hexagonal La₂O₃, H–vacancy complex (Hᵢ–V_O), charge +1, at a 6-fold site of O, D3d symmetry, local vibrational mode: the highest of 2 | r2SCAN meta-GGA (remark: the H fills the vacancy) | harmonic wavenumber ν̃ 789 cm⁻¹ | harmonic vibrational frequency (70-site supercell, single k-point) 790 cm⁻¹ | harmonic frequency with the defect's H replaced by D 579 cm⁻¹